DFT results

Crystal & Case & Functional & Remark & Result \\
\hline
isolated neutral Nb–Tc atom pair & energetically lowest electronic state obtained & scalar-relativistic r2SCAN & - & splitting between the two lowest-energy electron configurations found (R = 1.3 Å) 0.57 eV; splitting between the two lowest-energy electron configurations found (R = 1.4 Å) 0.59 eV; splitting between the two lowest-energy electron configurations found (R = 1.5 Å) 0.66 eV; splitting between the two lowest-energy electron configurations found (R = 1.6 Å) 0.79 eV \\
single N adatom on a clean TiN(111) slab terminated by Ti & - & r2SCAN+rVV10 & this method missed its lab check on barriers; the program warned about an electronic state; the slab's magnetism may be an artefact & hopping barrier along the easiest diffusion direction 0.835 eV \\